DFT results

Calculations on neutral antisite Se on the Mn sublattice (SeMn) (7-fold site) in MnSe [R-3m] (24-atom supercell, Se-rich conditions) with PBEsol (remark: not the ground state) yield an E_f of 0.7 eV.
With SCAN+rVV10, we obtain for MgMnTe₂ [P-4m2] (remark: not the ground state) a volume per atom of 32 Å³ per atom.
With r2SCAN, we obtain for the (010) facet of AlBa₂PSi [P2₁/m] (film thickness 4.3 Å) an E_vac − E_VBM of 2.1 eV.
Calculations on a neutral Ba vacancy in Ba2CaIn2Sb4 [C2/m] (36-atom cell) with LDA yield a mean density of states in a window of roughly ±0.4 eV centred on EF of 0.212 states/eV per atom.
With HSE06, we obtain for B substituting for Te (site 2 of 2) in mitrofanovite Pt3Te4 [R-3m] (1 in 16) a substitution energy of 2.0 eV.
Calculations on a neutral Pt-on-Cu antisite (site 1 of 2) in PtCu6Zn [P4/mmm] (32-atom cell, from the pure elements) with HSE06 (remark: doubtful: it includes the strain energy of another functional's geometry) yield an E_f of -0.3 eV.
With PBEsol, we obtain for Al incorporated on the Sn sublattice (AlSn) in Pd₇Sn [Fm-3m] (site fraction 1/4) a substitution energy of -0.4 eV.
Calculations on the (010) facet of C₂MoU [Pnma] (film thickness 7.9 Å) with r2SCAN+D3(BJ)-ATM yield a work function of 3.3 eV.